| Compound | Space group | System | Method | Remark | Result |
|---|---|---|---|---|---|
| CaHgGeSe3 | P-6, no. 174 | - | DFT (PBE) | - | lowest optical phonon at the zone centre (negative if imaginary) 31.45 cm⁻¹ |
| InBN2 | R3, no. 146 | - | r2SCAN+D3(BJ) | - | volume 12.2 Å³ per atom |
| CdZn4S5 | P3m1 | +2% biaxial strain in the (0001) plane | DFT (PBEsol) | - | hole mass (harmonic mean over directions) 0.606 m_e; energy relative to the unstrained cell 6.076 meV/atom; mean in-plane stress, positive in tension 2.546 GPa |
| MgCd2Se2Te | P3m1, no. 156 | - | GLLB-SC | - | hole mass (harmonic mean over directions) 0.390 m_e |
| Fe2SSe | - | ultrathin sheet | r2SCAN meta-GGA | doubtful: the k-mesh, or the interpolation on it, may be too coarse | work function 4.59 eV |
| Y2In3GaN6 | Cm, no. 8 | - | DFT-LDA | - | hole mass (harmonic mean over directions) 1.482 m_e |
| Ti2NbVO8 | Cmm2 | +3.6% uniaxial strain along [010] | DFT (PBE) | - | net magnetic moment 0.17 μB per atom |
| TaSbSe5 | Cmcm, no. 63 | - | DFT (PBEsol) | - | volume 45.6 Å³ per atom |